Computed values

compound	symmetry	case	method	remark	result
BaHf₁₂Se₈	No. 123	-	DFT (r2SCAN)	-	bulk modulus 54 GPa
(115)-oriented Al₇Ti₃ surface	No. 115	-	DFT (r2SCAN)	-	surface energy 1.53 J/m2
(321)-oriented As₆Ru₇Ti₄ surface	No. 229	-	DFT (r2SCAN)	-	surface energy 1.60 J/m2
Mg₂O₈Sn₃	No. 212	-	DFT (r2SCAN)	-	density 5.36 g/cm³; energy above competing phases 56 meV/atom; cohesive energy 4.92 eV/atom
Ba16TiOsW6O40	P1	(11-1) surface	DFT (r2SCAN)	-	surface energy 0.57 J/m2
Ca3Pt	P63/mmc	-	DFT (r2SCAN)	-	density 4.62 g/cm³; energy above competing phases 158 meV/atom; cohesive energy 3.47 eV/atom; states at Fermi level 0.91 per eV per atom
AgIn₄Li₃S₈	No. 81	-	DFT (r2SCAN)	-	density 3.76 g/cm³; energy above competing phases 2 meV/atom; cohesive energy 3.55 eV/atom
Ag₆BiCO₁₁	No. 160	-	r²SCAN+rVV10	-	calculated band gap 0.00 eV
(0001)-oriented BiCaLu₃O₁₃Si₃ surface	No. 147	-	G0W0@r²SCAN, with the vacuum from r²SCAN	-	ionisation energy by G0W0 7.30 eV; electron affinity by G0W0 1.00 eV
Al₁₂Ba₆O₂₅	No. 5	-	DFT (r2SCAN)	-	formation energy -3.22 eV/atom
chalcostibite copper antimony disulphide	-	-	the RPA on parting layers (on PBEsol's orbitals, with r²SCAN+D4's spacing and relaxation)	-	exfoliation energy by the RPA 48.3 meV/Å²
tetragonal scheelite BiVO4	I41/a	-	hybrid DFT (HSE06)	-	calculated least direct gap 3.37 eV; calculated band gap with spin-orbit coupling 3.09 eV
Ba3PdO4	Pmmm	-	hybrid DFT (HSE06)	-	calculated least direct gap 2.32 eV; calculated band gap with spin-orbit coupling 1.72 eV
Chevrel-phase Mo₆S₈Th	-	neutral S vacancy	r²SCAN+rVV10	-	change of the net moment by a vacancy 0.00 μB
C₂NZr₈	No. 12	-	DFT (r2SCAN)	-	volume 18.3 Å³/atom
SnTe₃	No. 4	-	DFT (r2SCAN)	-	density 6.26 g/cm³; energy above competing phases 56 meV/atom; cohesive energy 2.60 eV/atom; states at Fermi level 0.29 per eV per atom
Ca₅Cd₂S₆Se₃Sr₂	No. 164	-	hybrid DFT (HSE06)	-	calculated least direct gap 2.30 eV
MgTe2O5	P42/nbc	-	hybrid DFT (HSE06)	-	calculated band gap 4.60 eV
(0001)-oriented CoRu₇ surface	No. 187	-	DFT (r2SCAN)	-	adsorption energy of O by r2SCAN -0.81 eV; adsorption energy of C by r2SCAN 1.16 eV; adsorption energy of C less that of O by r2SCAN 1.97 eV
S₅SeW₃	No. 36	-	HSE06+D3	-	calculated band gap 1.22 eV
Sr2Zn2SnSi	Pmmn	(011) surface	DFT (r2SCAN)	on (011), N next to Sr, H to Sn and Sr	barrier to splitting gaseous NH3 in r2SCAN 0.10 eV; barrier to splitting adsorbed NH3 in r2SCAN 0.87 eV; transition-state energy for splitting NH3 in r2SCAN 0.1 eV
GaZrTe3	R-3	(0001) surface	r²SCAN+rVV10	-	surface energy 0.16 J/m2
O₅Sr₆	No. 2	-	r²SCAN+rVV10	-	shear modulus 48 GPa; Young's modulus 118 GPa
zinc-blende aluminium arsenide	-	-	hybrid DFT (HSE06)	-	complexity factor of the holes in HSE06 2.1; hole mass in HSE06, in the lightest direction 0.56 mₑ; hole mass in HSE06, in the heaviest direction 0.56 mₑ; least vertical distance from the holes' band to the next, near its edge, in HSE06 0.00 eV; assured complexity factor of the holes in HSE06 2.1; assured density-of-states mass of the holes in HSE06 0.92 mₑ